Computed values

Cu substituting for Sc at the coincidence interface of Al3Sc(111) with Si-terminated 3C-SiC(111), one solute atom per 1.16 nm², matched at 4:13 surface cells, rotated by 13.9°, SiC strained by 4.1% and 4.1%
functional: DFT-r2SCAN
remark: not checked against measurements; an idealized interface, with no sites tried inside the SiC; the conductor would break within itself first; includes a transfer of charge that parted faces wouldn't have
free-surface segregation energy from a substitutional site in bulk Al3Sc (negative if bound) (solute on the SiC fracture surface): 0.42 eV